At the DFT-PBEsol level, the (100) surface plane of rutile vanadium dioxide (t<sub>film</sub> = 6.8 Å) shows a surface energy γ of 0.79 J/m².
At the DFT-PBEsol level, the (110) surface plane of Rb<sub>2</sub>Se<sub>3</sub> (#36) (t<sub>film</sub> = 18.7 Å) shows a surface energy γ of 0.18 J/m².
According to DFT-PBEsol, the (001) surface plane of TiMoAl<sub>4</sub> (#12) (t<sub>film</sub> = 6.0 Å) has a surface energy γ of 1.89 J/m².
At the DFT-PBEsol level, the (110) surface of YPtSb (F-43m) (9.2 Å film) shows a surface energy γ of 1.30 J/m².
According to DFT-PBE, the (11-20) surface plane of PbSnSe<sub>2</sub> (#166) (t<sub>film</sub> = 4.3 Å) (remark: doubtful: it includes the strain energy of another functional's geometry) has a surface energy γ of 0.15 J/m².
At the DFT (LDA) level, the (001) surface of α-cristobalite SiO2 (P41212) (5.3 Å film) (remark: doubtful: it includes the strain energy of another functional's geometry) shows a surface energy γ of 2.21 J/m². In the lab, SiO2 (amorphous) shows a mean surface energy of 0.26 J/m² (296 K, total surface energy, anhydrous, heat of solution).
At the DFT-PBEsol level, the (110) surface plane of cadmium telluride (CdTe) (t<sub>film</sub> = 9.2 Å) shows a surface energy γ of 0.27 J/m².
According to MACE-MPA-0 (machine-learned potential), the (010) surface plane of titanium monosilicide (TiSi) (#65) (t<sub>film</sub> = 12.5 Å) has a surface energy γ of 1.22 J/m².
At the DFT-r2SCAN level, the (100) surface plane of CsO<sub>3</sub>Cl (#31) (t<sub>film</sub> = 6.6 Å) (remark: doubtful: it includes the strain energy of another functional's geometry) shows a surface energy γ of 0.17 J/m².
At the DFT-PBEsol level, the (10-10) surface plane of WZ gallium arsenide (t<sub>film</sub> = 10.5 Å) (remark: doubtful: it includes the strain energy of another functional's geometry) shows a surface energy γ of 0.58 J/m². Experimentally, GaAs (F-43m) has a surface energy of 0.76 J/m² (single crystal, (110) face, double cantilever beam).
At the DFT-PBE level, the (010) surface of InAlO3 (Cc) (6.1 Å film) shows a surface energy γ of 1.13 J/m².
According to WC, the (010) surface plane of WVO<sub>4</sub> (#65) (t<sub>film</sub> = 6.9 Å) (remark: doubtful: it includes the strain energy of another functional's geometry) has a surface energy γ of 0.91 J/m².
According to PET-OMat-S (machine-learned potential), the (110) surface plane of beta-LiPb (#221) (t<sub>film</sub> = 17.6 Å) has a surface energy γ of 0.42 J/m².
According to SevenNet-0 (machine-learned potential), the (11-20) surface of Al2PAs (R3m) (5.9 Å film) has a surface energy γ of 0.71 J/m².
At the MACE-MPA-0 (machine-learned potential) level, the (110) surface plane of BaFe<sub>2</sub>S<sub>3</sub> (#63) (t<sub>film</sub> = 19.8 Å) shows a surface energy γ of 0.31 J/m².
At the DFT-PBEsol level, the (010) surface plane of hafnium germanate (HfGeO<sub>4</sub>) (#65) (t<sub>film</sub> = 10.0 Å) (remark: doubtful: it includes the strain energy of another functional's geometry) shows a surface energy γ of 1.37 J/m².
At the DFT-PBEsol level, the (111) surface plane of cobalt (Co) (#225) (t<sub>film</sub> = 10.2 Å) (remark: doubtful: it includes the strain energy of another functional's geometry) shows a surface energy γ of 2.46 J/m². In the lab, Co (Fm-3m) shows a mean surface energy of 2.282 J/m² (high temperature, near melting point).
At the DFT-PBEsol level, the (001) surface plane of RuNiGeSi (#4) (t<sub>film</sub> = 4.6 Å) shows a surface energy γ of 2.17 J/m².
According to DFT-PBE, the (10-10) surface plane of molybdenum mononitride (MoN) (#194) (t<sub>film</sub> = 12.4 Å) has a surface energy γ of 1.96 J/m².
At the PET-OMAD-S (machine-learned potential) level, the (11-20) surface plane of ZnAl<sub>3</sub>C<sub>3</sub> (#160) (t<sub>film</sub> = 8.4 Å) shows a surface energy γ of 1.87 J/m².
At the DFT-PBE level, the (110) surface plane of chalcopyrite copper gallium sulfide (#122) (t<sub>film</sub> = 5.7 Å) shows a surface energy γ of 0.41 J/m².
According to PET-OMat-S (machine-learned potential), the (11-20) surface plane of InAlAsSb (#160) (t<sub>film</sub> = 8.7 Å) has a surface energy γ of 0.34 J/m².
According to DFT-PBEsol, the (11-20) surface plane of lithium indium telluride (LiInTe<sub>2</sub>) (#156) (t<sub>film</sub> = 9.0 Å) has a surface energy γ of 0.23 J/m².
According to DFT-PBE, the (100) surface plane of CaNi<sub>2</sub>P<sub>2</sub> (#139) (t<sub>film</sub> = 7.7 Å) (remark: doubtful: it includes the strain energy of another functional's geometry) has a surface energy γ of 1.17 J/m².